At the DFT-HSE06 level, an O vacancy with added NH near the interface of orthorhombic Hf0.5Zr0.5O2(100) on amorphous SiO2 (0.3 Å into the orthorhombic Hf0.5Zr0.5O2 from interface 1) (remark: one site in one model) shows a total spin magnetic moment (q = 0) of 0.00 μB.

According to rev-vdW-DF2//r2SCAN+rVV10, octafluorocyclobutane adsorbed on fluorinated β-Ga2O3(010), with 2.9 terminal F and 8.7 bridging F per nm² (coverage 0.73 per nm², intact) (remark: not checked against measurements; the surface is metastable, as it has a lower form) has an E_ads (negative for stable adsorption) of -0.44 eV.

According to r2SCAN+rVV10, a C atom (bonded to 3 H and Si; one of 3 alike) of intact adsorbed SiMe3Cl on clean (1-102)-oriented α-Al2O3 surface (coverage 0.82 per nm²) (remark: at best metastable, as a reacted form is lower) has a bonded C–H distance of 1.09 angstrom, a bonded C–Si distance of 1.86 angstrom and a height along the surface normal, measured from the adsorbate-free slab's topmost heavy atom of 2.7 angstrom.

At the r2SCAN+rVV10//rev-vdW-DF2 level, MoO2I2 on I-precovered Mo(110) (5.3 I/nm²) (1.12 nm² cell) (remark: the same calculation in rev-vdW-DF2 missed its lab check on clean surfaces; the layer rearranges into a higher form than its reference, and a lower one may exist) shows an adsorption energy (negative values indicate binding) of -3.70 eV.

According to rev-vdW-DF2, the reaction Ir(CH2CHCHCH2)(Cp)* → Ir(cyclo[CCHCHCHCH])(CH2CHCHCH2)* + H* on Ir(111) precovered with 1.9 (Cp) per nm² (1.61 nm² cell) (remark: this method missed its lab check on clean surfaces' barriers; the layer has a lower arrangement that the search missed) has a forward activation barrier from the adsorbed reactant of 0.33 eV.

At the PBEsol on r2SCAN geometries level, interstitial Mo in TaN (space group P-62m) (remark: not checked against measurements; may not be converged with the cell's size) shows a solution energy of Mo relative to bulk Mo of 9.39 eV.

At the HSE06 ΔSCF on r2SCAN geometries level, Au on Si's site next to Ga on Si's site in diamond cubic Si (space group Fd-3m) (charge -2, atom: Au with 3 Si at 2.36 Å and 1 Ga at 2.61 Å, part of the defect) (remark: such values missed their lab check, which had only other elements; the reference defect: the ground state's spin is unsure; one k-point can split like atoms by about 0.3 eV; the frozen core may make Au's shifts too large) shows a ΔE_B(Au 4f) relative to Au_Si (q = -1) of -0.74 eV.

According to DFT-PBEsol, O diffusion along the coincidence interface of Mo(110) with N-terminated WC-type TaN(0001) (matched at 15:14 surface cells, rotated by 0.4°, TaN strained by 1.4% and -0.7%) (remark: the same calculation in r2SCAN missed its lab check; an idealized interface; metastable, as the host can rebuild around the defect) has a migration activation energy E_m of the O interstitial along [-111] of 2.09 eV and a migration activation energy E_m of the O interstitial along [1-12] of 1.93 eV.

According to HISS, N_Si + H near the Si4O5N2/Si(001) interface (2.1 Å into the Si from interface 1) (remark: one site in one model; includes a wider rearrangement of the stack; the passivant doesn't stay bonded at the defect; not checked against measurements) has a ΔE_pass (molecular H2 reference, E_F at Si midgap, negative if exothermic) of -0.87 eV.

At the DFT-r2SCAN level, a bismuth-on-scandium substitution in ScAl7N8 (space group #8) (an ordered alloy) shows a Bader charge of the Bi atom in charge state +2 of 1.96 e, a Bader charge of the Bi atom in charge state +1 of 1.63 e, a Bader charge of the Bi atom in charge state 0 of 1.43 e and a Bader charge of the Bi atom in charge state -1 of 0.92 e.

According to PBEsol ΔSCF on HSE06 geometries, an added N atom (bonded to 1 O at 1.54 Å and 3 Al at 1.89 to 1.96 Å; 5.3 Å into the amorphous Al2O3 from the interface) at an O vacancy with added N (charge +1; 5.3 Å into the amorphous Al2O3 from the interface) in a stack of Al2O3 on InGaZn4O7 (both amorphous) (remark: atoms' shifts narrowly missed their lab check; one small model of the interface; a final state kept from drawing electrons into an empty level) has a core-level N 1s binding energy (on a scale that puts the mean O 1s line of the amorphous Al2O3 at 531 eV, calibrated to one measured line of each element) of 399.07 eV.

According to HSE06-D3(BJ)//r2SCAN+rVV10 with a CCSD(T) cluster correction, the etch step (*O)SiF3 + H2O(g) → *OH + SiF3(OH)(g) (H2O breaking the last Si-O back bond; once the site has reacted with 1 HF) on F-terminated α-quartz SiO2(0001) (9.7 F/nm²) (1.44 nm² cell) (remark: r2SCAN+rVV10 missed its lab check on barriers) has an activation energy from the adsorbed state of 1.35 eV, a transition-state energy minus the sum of the isolated reactant energies of 1.07 eV and a transition-state energy relative to the adsorbed products of 1.34 eV.